With HSE06, we obtain for CsKCu2Cd2S4 in #35 a calculated E_gap of 3.00 eV.

With r2SCAN+SOC, we obtain for Si7Ge9 in #156 (+1.6% [0001] uniaxial strain) a cell volume per atom of 21.8 A^3/atom.

With r2SCAN, we obtain for K2NaI2Br in #71 (remark: doubtful: the cell and its end members may not have kept one structure) an enthalpy of mixing ΔH_mix from the Immm end members K2NaI3 and K2NaBr3 of 7.393 meV atom⁻¹.

With r2SCAN+SOC, we obtain for Th4N4BrF3 in #107 a cell volume per atom of 17.8 A^3/atom.

With BEEF-vdW, we obtain for SrPtGe2 in #166 an E_f of -0.65 eV/atom.

Calculations on CsLiSnBr4Cl2 in C2 with rev-vdW-DF2 (remark: doubtful) yield a direction-averaged hole mass mh (harmonic mean) of 3.962 mₑ.

Calculations on RuCoPbO6 in #149 (2 GPa) with r2SCAN yield an electronic density of states near the Fermi level (within about 0.2 eV) of 0.348 states/eV per atom, a degree of spin polarisation around EF of 64.97 % and a largest local magnetic moment (spin contribution) of 1.042 Bohr magnetons.

With r2SCAN, we obtain for Ca4ZnHg3As4 in #1 an E_f of -0.83 eV/atom.

With mBEEF, we obtain for RuPt4 in I4/m an electronic density of states near the Fermi level (within about 0.2 eV) of 1.185 states/eV per atom.

Calculations on Ti2MoGe2Si4 in #21 with HSE06 yield an electronic density of states near the Fermi level (within about 0.2 eV) of 0.228 states/eV per atom.

Calculations on MgCa2F6 in #162 (+3% [0001] uniaxial strain) with LDA yield a cell volume per atom of 12.8 A^3/atom.

With BEEF-vdW, we obtain for BaMgAgGe2 in I-4m2 a cell volume per atom of 24.6 A^3/atom.

Calculations on CaAg2AlS4 in I-42m with PBEsol (remark: doubtful: the average over energy may be far from the value at the Fermi level itself, and can even change the other way) yield an electronic density of states near the Fermi level (within about 0.2 eV) of 0.314 states/eV per atom.

Calculations on cubic CaZrF6 in Fm-3m with HSE06 yield a calculated E_gap of 9.27 eV.

With HSE06, we obtain for FeO in #36 (in the MnO lattice) (remark: doubtful: it relaxed to a cell whose proportions differ from the given one's by over 8%) a calculated E_gap of 1.17 eV.

Calculations on MgTeO4 in #82 with PBEsol (remark: without LO-TO splitting) yield an ω_max(Γ) of 838 cm^-1.